Simulation summary

At the PET-MAD-S 1.6 (machine-learned potential) level, CrV2Nb3 in Cmmm, orthorhombic (biaxially strained by +1.2% in the (001) plane) shows an average volume per atom of 16 Å^3/atom.
According to TM, Al4AsS3 in I4/mmm, tetragonal (uniaxially strained by +3.6% along [001]) has an average volume per atom of 17 Å^3/atom.